Within RPBE, complex of one Mo atom on an Si site and one Si vacancy in molybdenum disilicide (MoSi2) [I4/mmm, tetragonal] (remark: the same calculation in r2SCAN missed its lab check on diffusion in compounds; uses lower magnetic states in which it wasn't relaxed; may not be converged with the cell's size) is found to have a basal-plane diffusion activation energy Q, E_f + E_m, stoichiometric composition at 300 °C of 6.32 eV.